Simulation summary

When HfTaC2 [P2/m] (+1.2% uniaxial strain along [100]) is calculated with r2SCAN, the density of states within about 0.4 eV of the Fermi level is 0.243 states/eV per atom.
When Hf5Nb3C8 [P4/mmm] (P4/mmm order with 17% unlike pairs) is calculated with PBEsol, the density of states within about 0.4 eV of the Fermi level is 0.248 states/eV per atom.
When NbMo2ReS8 [P3m1] (+3% biaxial strain in the (0001) plane, other dimensions held) is calculated with rev-vdW-DF2, the density of states within about 0.4 eV of the Fermi level is 0.384 states/eV per atom, the spin polarisation near the Fermi level is 2.84 %, the energy relative to the unstrained cell is 22.35 meV/atom and the mean in-plane stress, positive in tension is 6.544 GPa.
We ran vdW-DF-C09 on IrO2 [Pa-3] (remark: doubtful) and found that its density of states within about 0.4 eV of the Fermi level is 0.607 states/eV per atom.
When Co3NiSi8 [Pmmm] (+2% uniaxial strain along [001]) is calculated with LDA, the density of states within about 0.4 eV of the Fermi level is 0.285 states/eV per atom.
We ran WC on Mo5TiN6 [P-3m1] (on the lattice of Hf5TiN6) and found that its density of states within about 0.4 eV of the Fermi level is 0.795 states/eV per atom.
When ZrTaC2 [P4/mmm] is calculated with PBEsol, the density of states within about 0.4 eV of the Fermi level is 0.276 states/eV per atom and the energy relative to the R-3m order is 37.12 meV/atom.
We ran PBEsol on Nb4Ni3P8 [P-4m2] and found that its density of states within about 0.4 eV of the Fermi level is 0.417 states/eV per atom.
We ran LDA on AgZr2 [Cmmm] and found that its density of states within about 0.4 eV of the Fermi level is 1.378 states/eV per atom.
We ran GFN1-xTB (tight binding) on ordered NbS0.5Se1.5 [P-6m2] (+1.5% biaxial strain in the (0001) plane) and found that its density of states within about 0.4 eV of the Fermi level is 1.060 states/eV per atom, its energy relative to the unstrained cell is 3.063 meV/atom and its mean in-plane stress, positive in tension is 1.423 GPa.
We ran optB88-vdW on ZnMnTe2 [Pmmm] (+2.25% biaxial strain in the (010) plane, other dimensions held) and found that its density of states within about 0.4 eV of the Fermi level is 0.251 states/eV per atom, its largest spin moment on one atom is 4.206 μB, its energy relative to the unstrained cell is 9.863 meV/atom and its mean in-plane stress, positive in tension is 2.808 GPa.
When Sn4SSe7 [Pm] is calculated with PBE, the density of states within about 0.4 eV of the Fermi level is 0.228 states/eV per atom.
When AgCu4As3S4 [Pm] (+1.5% biaxial strain in the (001) plane) is calculated with PBEsol, the density of states within about 0.4 eV of the Fermi level is 0.334 states/eV per atom.
We ran PBE on HfNb3O8 [Pmmm] (+1.6% biaxial strain in the (001) plane) and found that its density of states within about 0.4 eV of the Fermi level is 0.526 states/eV per atom, its energy relative to the unstrained cell is 10.43 meV/atom and its mean in-plane stress, positive in tension is 7.565 GPa.
When V7WCN5 [Amm2] (on the lattice of Nb7WCN5) is calculated with r2SCAN (remark: doubtful), the density of states within about 0.4 eV of the Fermi level is 0.515 states/eV per atom, the spin polarisation near the Fermi level is 5.32 % and the largest spin moment on one atom is 1.694 μB.
We ran LDA on HfNb5CN5 [P3m1] and found that its density of states within about 0.4 eV of the Fermi level is 0.393 states/eV per atom.
We ran r2SCAN+D3(BJ) on AuAg2Cu2In7 [P2] (-3% biaxial strain in the (001) plane, other dimensions held) and found that its density of states within about 0.4 eV of the Fermi level is 0.341 states/eV per atom.
We ran PBE on Mo3Nb3Al2C4 [P-3m1] (-1.5% uniaxial strain along [11-20]) and found that its density of states within about 0.4 eV of the Fermi level is 0.489 states/eV per atom, its energy relative to the unstrained cell is 3.154 meV/atom and its uniaxial stress, positive in tension is -5.147 GPa.
When Zr4GeSb7 [Pm] (+0.8% biaxial strain in the (001) plane) is calculated with LDA, the density of states within about 0.4 eV of the Fermi level is 0.316 states/eV per atom.
When Ti6TaVC4 [Cm] is calculated with PBE, the density of states within about 0.4 eV of the Fermi level is 0.657 states/eV per atom.
When Ti3Ni4 [R-3] is calculated with LDA, the density of states within about 0.4 eV of the Fermi level is 0.952 states/eV per atom.
When ordered CuS0.5Se0.5 [P3m1] is calculated with PW91, the density of states within about 0.4 eV of the Fermi level is 0.350 states/eV per atom.
When FePd2Pt [Fmmm] (no spin) is calculated with PBE, the density of states within about 0.4 eV of the Fermi level is 1.934 states/eV per atom and the energy relative to the ferromagnetic start is 1066 meV per Fe atom.
We ran LAK on In2AuSb3 [Cm] (Cm order) and found that its density of states within about 0.4 eV of the Fermi level is 0.446 states/eV per atom.
When TaW2MoS8 [P3m1] (+3% uniaxial strain along [1-100]) is calculated with r2SCAN+D3(BJ), the density of states within about 0.4 eV of the Fermi level is 0.166 states/eV per atom, the energy relative to the unstrained cell is 10.64 meV/atom and the uniaxial stress, positive in tension is 6.132 GPa.
We ran r2SCAN+D3(BJ) on Pt4Se7Te [Cm] and found that its density of states within about 0.4 eV of the Fermi level is 0.250 states/eV per atom.
We ran PBE on CoNi3Si8 [Pmmm] (+1% biaxial strain in the (001) plane) and found that its density of states within about 0.4 eV of the Fermi level is 0.224 states/eV per atom, its energy relative to the unstrained cell is 2.125 meV/atom and its mean in-plane stress, positive in tension is 2.672 GPa.
When Ag2V3S6Te [P-62m] (+2.4% uniaxial strain along [1-100]) is calculated with PBEsol, the density of states within about 0.4 eV of the Fermi level is 0.444 states/eV per atom, the energy relative to the unstrained cell is 4.161 meV/atom and the uniaxial stress, positive in tension is 3.250 GPa.
When HfZrTi2Si8 [Cm] (+0.8% biaxial strain in the (001) plane) is calculated with PBE, the density of states within about 0.4 eV of the Fermi level is 0.288 states/eV per atom, the energy relative to the unstrained cell is 1.865 meV/atom and the mean in-plane stress, positive in tension is 2.456 GPa.
We ran r2SCAN on VNbO4 [P2_1/c] and found that its density of states within about 0.4 eV of the Fermi level is 0.238 states/eV per atom, its spin polarisation near the Fermi level is 87.16 % and its largest spin moment on one atom is 1.415 μB.
We ran r2SCAN on Sn [Imma] and found that its density of states within about 0.4 eV of the Fermi level is 0.438 states/eV per atom.
When Al3B3N4P2 [P3m1] is calculated with PBE+D3(BJ), the density of states within about 0.4 eV of the Fermi level is 0.141 states/eV per atom.